{"compound": "Zr4CuGaC2", "space_group": "#187", "system": "same cell size and shape as Ti4CuGaC2", "method": "DFT-PBEsol", "theoretical band gap Eg [eV]": 0.00}
{"compound": "LuSbI6", "space_group": "#5", "system": "(001) plane strained biaxially by +2%", "method": "LDA (VWN)", "theoretical band gap Eg [eV]": 2.37}
{"compound": "CdZnSSe", "space_group": "Cm", "method": "DFT-r2SCAN", "E_f [eV/atom]": -0.82}
{"compound": "MgIrGa", "space_group": "I4mm", "method": "PET-OMat-S (machine-learned potential)", "lowest Γ-point phonon frequency excluding acoustic modes (imaginary reported as negative) [cm⁻¹]": 158.9}
{"compound": "CaCoMnGe2", "space_group": "#119", "method": "PET-OMat-S (machine-learned potential)", "E_f [eV/atom]": -0.40}
{"compound": "BaPd2Al3", "space_group": "#191", "system": "same cell size and shape as BaCu2Al3", "method": "DFT-HSE06", "electronic DOS in a window of about ±0.2 eV centered on the Fermi energy [states/eV per atom]": 0.544}
{"compound": "ZrTaSi2Te2", "space_group": "Imma", "method": "r2SCAN+D3(BJ)", "average volume per atom [Å³ per atom]": 21.6}
{"compound": "Ba2La2O2S3", "space_group": "#12", "method": "r2SCAN+D3(BJ)-ATM", "remark": "doubtful: it includes the strain energy of another functional's geometry", "E_f [eV/atom]": -2.91}
{"compound": "TiSiC2", "space_group": "#160", "system": "-1% [0001] uniaxial strain", "method": "PBEsol on HSE06 bands with spin–orbit coupling", "remark": "doubtful", "isotropically averaged electron mobility μe at 300 K [cm²/Vs]": 83.74, "electron mobility along the stress direction at 300 K [cm²/Vs]": 72.10, "electron mobility μe at 300 K averaged over directions normal to the stress axis [cm²/Vs]": 89.57}
{"compound": "AuNiTe2", "space_group": "#166", "method": "AM05", "E_f [eV/atom]": -0.07}
{"compound": "ZnSnSSe", "space_group": "#10", "method": "DFT (LDA)", "average volume per atom [Å³ per atom]": 20.4}
{"compound": "InAl4P4Sb", "space_group": "R3m", "system": "+3% uniaxial strain along [11-20]", "method": "DFT-HSE06", "theoretical minimum direct band gap [eV]": 1.207}
{"compound": "PtCd5", "space_group": "#65", "system": "same cell size and shape as PtAu5", "method": "mBEEF", "electronic DOS in a window of about ±0.2 eV centered on the Fermi energy [states/eV per atom]": 0.223}
{"compound": "CuAs", "space_group": "#164", "method": "PET-OMat-S (machine-learned potential)", "E_f [eV/atom]": 0.12}
{"compound": "HgHfF6", "space_group": "#225", "method": "DFT-r2SCAN", "theoretical band gap Eg [eV]": 4.39}
{"compound": "VCrPt4", "space_group": "#47", "system": "+1.5% [010] uniaxial strain", "method": "DFT-HSE06", "remark": "doubtful: the cells may be in different spin or electronic states, so their differences needn't come from the stated change", "magnetization M [Bohr magnetons per atom]": 0.84}